HfPt2S2Se4 (space group C2/m); SevenNet-l3i5+D3(BJ) (machine-learned potential); Voigt–Reuss–Hill shear modulus: 20.33 GPa; Young's modulus (Voigt–Reuss–Hill average): 53.77 GPa; polycrystalline Poisson's ratio ν (Hill average): 0.322